First-principles data

DFT-HSE06 run on Sc6ZnTe2 (P-62m), (10-10) surface, 6.7 Å film finished: theoretical band gap E_g = 0.0 eV